DFT results

compound, case, functional, remark, O 1s XPS binding energy referred to the vacuum level of the surface before adsorption and calibrated to a single measured peak [eV], ΔBE(O 1s) vs. the substrate peak [eV]
α-cristobalite SiO2(101) with 4.9 single silanols per nm², "O atom (in HMgO; bonded to H and Mg; accepting an H bond from O) of the adsorbed product of the step O-Mg(C5H5)* + H2O → O-Mg(OH)* + CpH (earlier: MgCp2 binds at O-H and loses Cp as CpH), coverage 0.61 per nm²", HSE06 ΔSCF on r2SCAN+rVV10 geometries, "its lab check passed, but had no case like this; the product may have lower forms", 536.91, -1.04